First-principles data

[PET-MAD-S 1.6 (machine-learned potential)] LiKBr₂ (P4/mmm): atomic volume = 26.5 A^3/atom